Simulation summary

Crystal, Case, Theory, Remark, Hirshfeld group charge Q of the atoms originating from the first reactant [e], Absolute net spin population of the first-reactant fragment
"reactant complex (RC) for RuCl4 + HN(CH3)2 → Ru(N(CH3)2)Cl3 + HCl (protolysis, gas phase)", singlet, ωB97X-D3(BJ), spin-contaminated, -0.20, 0.00